Simulation summary

formula	symmetry	case	theory	remark	result	observed
Al2AsP	R3m	neutral arsenic antisite on the phosphorus site, 28-atom supercell, referenced to the pure elements	LDA	doubtful: it includes the strain energy of another functional's geometry	formation energy 0.16 eV	-
Cd2HgTe3	I-4m2	(1 0 0) surface, slab thickness = 7.1 Å	PBE	-	electron affinity 4.05 eV	-
AgCaP	P-62m	-	SevenNet-0 (machine-learned potential)	-	formation energy -0.76 eV per atom	-
MoSeTe	R3m	ultrathin sheet, 2L	r2SCAN+D3(BJ)	-	calculated band gap 0.74 eV	-
CaGa2	P63/mmc	(10-10) surface, 7.8 Å film	PET-OMat-S (machine-learned potential)	-	surface energy 1.17 J/m²	-
NiSi2	Fm-3m	(1 1 1) surface, slab thickness = 9.3 Å	PBEsol	-	work function 4.54 eV	NiSi2 (Fm-3m): work function 5.03 eV
Si5C	I-4m2	-	r²SCAN	-	lattice constant a 3.579 Å; lattice constant c 15.42 Å	-
MgO3Si	C2/m	(1 0 0) surface, slab thickness = 10.3 Å	PBEsol	-	ionization energy 6.54 eV	-
BaPbS2	R-3m	sulfur-site arsenic, 1 of 14 replaced	PBEsol	-	lattice constant a 4.361 Å; lattice constant c 21.15 Å; mean distance from the doped site to its 6 nearest neighbours 3.085 Å; change in volume per atom 0.402 %	-
NaPSr	P-62m	(10-10) surface, slab thickness = 20.0 Å	PBEsol	-	ionization energy 2.70 eV	-
β-N4Si3	-	(0001) surface, slab thickness = 7.3 Å	PW91	-	electron affinity 4.00 eV	N4Si3 (amorphous): electron affinity 2 eV
rhombohedral NaNbO3	R3c	-	PBE0@PBE	-	calculated band gap 5.27 eV	NaNbO3 (perovskite, Pbcm): band gap 3.3 eV
S4SnTi	Cm	ultrathin sheet, 3L	PBE+D3(BJ)	-	cleavage energy 0.40 J/m²	-
BiLiNaO6V	R3	-	AM05	-	volume 12.5 Å³ per atom	-
O5TaV	P21/m	(0 1 0) surface, slab thickness = 9.3 Å	PET-OMat-S+D3(BJ) (machine-learned potential)	-	surface energy 0.86 J/m²	-
AlGa2In2Sb5	R3m	(11-20) surface, slab thickness = 6.8 Å	revTPSS	doubtful: the gap is so narrow that the bands may be crossed or inverted	calculated band gap 0.14 eV	-